Simulation summary

DFT-PBEsol gives Au2 Ge2 In2 Mg3 in Cm, no. 8 an atomic volume of 20.8 Å³ per atom.

EV93 predicts that Cu1 O1 P1 Th1 in P4/nmm, no. 129 has a calculated E$_{gap}$ of 0.00 eV.

DFT (r2SCAN) predicts that substitutional germanium on the aluminum site (Ge$_{Al}$) in Al1 Ni1 Th1 in P31m, no. 157 (1 out of 9) has a length of lattice vector a of 7.028 angstrom, a c-axis length of 4.063 angstrom, a doped-site bond distance d$_{avg}$, averaged over the 6 nearest neighbours of 2.739 angstrom and a relative change in mean atomic volume of -0.190 %.

PBE0 gives a neutral phosphorus-on-indium antisite (P$_{In}$) (site 2 of 6) in As1 In6 N4 P1 in P3m1, no. 156 (supercell of 36 atoms) (remark: doubtful) a calculated widest band gap in the vicinity of the Fermi level of 0.651 eV, a calculated E$_{LUMO}$ − E$_{HOMO}$ of 0.651 eV and a total spin moment per cell of 0.000 μB.

hybrid DFT (HSE06) predicts that a neutral Ru-on-Sc antisite (4-fold site) in Sc4RuZn in P4/mmm (24-atom cell) has a calculated E$_{LUMO}$ − E$_{HOMO}$ of 0.000 eV and a maximum local spin moment of 0.955 μB.

HSEsol+SOC gives In2 O5 Zn2(11$\bar{2}$0) surface in R3m, no. 160 (film thickness 3.4 Å) an IP of 6.72 eV.

DFT-PBEsol predicts that Mg1 Ni1 P1(100) surface in P4/nmm, no. 129 (film thickness 9.4 Å) has a work function of 4.21 eV.

OFR2 predicts that a neutral magnesium-on-copper antisite (Mg$_{Cu}$) (site 2 of 2) in Al1 Cu6 Mg1 in P$\bar{6}$m2, no. 187 (supercell of 24 atoms) has a density of electronic states g(E) within roughly 0.4 eV on either side of the Fermi level of 0.307 states/eV per atom.

AM05 predicts that a neutral vacancy on the nickel sublattice (V$_{Ni}$) (11-fold site) in As2 Ni5 in C2/c, no. 15 (nickel-rich, 28 atoms/cell) (remark: doubtful: it includes the strain energy of another functional's geometry) has a formation energy of 0.32 eV.

PBEsol+D3 predicts that monoclinic NaSbS$_2$(001) surface (film thickness 5.7 Å) has an EA of 3.92 eV.

DFT-PBEsol predicts that F6 Pd1 Tl2(110) surface in Fm$\bar{3}$m, no. 225 (film thickness 12.1 Å) has an IP of 7.27 eV.

SCAN predicts that a neutral vacancy on the aluminum sublattice (V$_{Al}$) in Al1 Cr3 Hf2 in R$\bar{3}$m, no. 166 (supercell of 24 atoms) has a density of electronic states g(E) within roughly 0.4 eV on either side of the Fermi level of 1.168 states/eV per atom.

DFT (r2SCAN) predicts that the neutral chromium self-interstitial (Cr$_{i}$) in Cd1 Cr1 I1 O6 in P312, no. 149 (supercell of 27 atoms) (remark: not the ground state) has a total spin moment per cell of 9 μB and a maximum local spin moment of 2.456 μB.

DFT (r2SCAN) predicts that Al4 Co1 Cu3(110) surface in P4/mmm, no. 123 (film thickness 10.3 Å) has a density of electronic states g(E) within roughly 0.2 eV on either side of the Fermi level of 0.248 states/eV per atom, a spin polarization near the Fermi level of 5.03 % and a maximum local spin moment of 1.222 μB.

DFT-PBEsol gives substitutional nickel on the copper site (Ni$_{Cu}$) in Cu1 In2 Li1 S4 in I$\bar{4}$, no. 82 (1 out of 4) a total spin moment per cell of 1 μB and a maximum local spin moment of 0.750 μB.

r²SCAN+rVV10 gives substitutional potassium on the barium site (K$_{Ba}$) (5-fold site) in At1 Ba2 F1 O1 in C2/m, no. 12 (1 out of 12) a substitution energy of 4.11 eV.

PET-OMAD-S (machine-learned potential) gives Ge9C in R3m a formation energy per atom of 0.26 eV per atom.

r²SCAN+SOC gives Ir4 Ru1 Sc6 in Immm, no. 71 a density of electronic states g(E) within roughly 0.4 eV on either side of the Fermi level of 0.433 states/eV per atom and a Sc$_6$Ir$_5$–Sc$_6$Ru$_5$ mixing energy (Immm endmembers as reference) of -10.28 meV atom⁻¹.

r²SCAN+SOC predicts that a neutral vacancy on the selenium sublattice (V$_{Se}$) in As3 Sc10 Se3 in P$\bar{6}$2m, no. 189 (supercell of 32 atoms) has a density of electronic states g(E) within roughly 0.4 eV on either side of the Fermi level of 0.786 states/eV per atom.

DFT-PBEsol predicts that ordered BaLaSb$_{0.75}$As$_{0.25}$ in Amm2, no. 38 (remark: doubtful: it relaxed to a cell whose proportions differ from the given one's by over 8%) has a bulk modulus B$_0$ of 35 GPa.

r²SCAN+rVV10 gives substitutional lead on the strontium site (Pb$_{Sr}$) in Au1 Bi1 O6 Sr2 in C2/m, no. 12 (1 out of 10) a calculated widest band gap in the vicinity of the Fermi level of 1.563 eV and a calculated E$_{LUMO}$ − E$_{HOMO}$ of 1.563 eV.

DFT (LDA) gives substitutional selenium on the tellurium site (Se$_{Te}$) in WC-type ZrTe (1 out of 18) (remark: doubtful: it includes the strain energy of another functional's geometry) a substitution energy of -0.72 eV.

hybrid DFT (HSE06) gives the (010) surface of EuIrSn2 in Cmcm (11.0 Å film) (remark: doubtful: it includes the strain energy of another functional's geometry) a surface energy of 0.70 J m⁻².

rVV10 predicts that ordered Mg$_{0.5}$Hg$_{0.5}$Te(110) surface in I$\bar{4}$2d, no. 122 (film thickness 13.7 Å) (remark: doubtful: it includes the strain energy of another functional's geometry) has a surface energy of 0.36 J m⁻².

hybrid DFT (HSE06) predicts that the neutral gallium self-interstitial (Ga$_{i}$) in ordered Ga$_{0.25}$Al$_{0.75}$As$_{0.5}$Sb$_{0.5}$ in P$\bar{4}$m2, no. 115 (supercell of 32 atoms) has a calculated widest band gap in the vicinity of the Fermi level of 1.125 eV and a calculated E$_{LUMO}$ − E$_{HOMO}$ of 0.000 eV.

DFT-PBEsol predicts that Ru3 Ta1(0001) surface in R$\bar{3}$m, no. 166 (film thickness 15.4 Å) has a density of electronic states g(E) within roughly 0.2 eV on either side of the Fermi level of 0.999 states/eV per atom.

DFT (r2SCAN) predicts that a neutral indium-on-tellurium antisite (In$_{Te}$) in In2 Te1 in P$\bar{3}$m1, no. 164 (supercell of 54 atoms) has an average outward movement of the atoms coordinating the defect site of -0.180 angstrom and a maximum atomic displacement in the host lattice of 0.210 angstrom.

DFT-PBEsol predicts that a film with its surfaces parallel to the (100) planes of Nb1 Pd1 (thickness t ≈ 9 Å (ordered-cell indices), Hf substitution at the outermost Nb sites) has an average nearest-neighbour interatomic distance of 2.688 angstrom, a distance between the outermost atomic planes of 6.771 angstrom and a substituent–host nearest-neighbor distance in the film of 2.700 angstrom.

SevenNet-l3i5 (machine-learned potential) gives a neutral vacancy on the aluminum sublattice (V$_{Al}$) (4-fold site) in Al1 Sr1 in Cmcm, no. 63 (aluminum-rich, 32 atoms/cell) a formation energy of 1.11 eV.

r²SCAN+SOC predicts that Cu1 P1 Sr1(11$\bar{2}$0) surface in P$\bar{6}$m2, no. 187 (film thickness 18.2 Å) has a work function of 2.93 eV.

DFT (LDA) gives P1 Sc1 Zr2(010) surface in Cmcm, no. 63 (film thickness 10.4 Å) (remark: doubtful: it includes the strain energy of another functional's geometry) a surface energy of 1.68 J m⁻².

DFT (r2SCAN) gives substitutional tin on the indium site (Sn$_{In}$) in ordered In$_{0.2}$Al$_{0.8}$As$_{0.2}$Sb$_{0.8}$ in R3m, no. 160 (1 out of 4) a substitution energy of 1.06 eV.